{"compound": "CdTe", "system": "vacancy–I complex (VCd–ITe), charge -1, atom: Te with 3 Cd at 2.77 to 2.79 Å, 2.5 Å from the defect", "method": "PBEsol ΔSCF on r2SCAN geometries", "remark": "such values missed their lab check, which had only other elements", "Te 3d core-level shift relative to the perfect crystal [eV]": -0.65}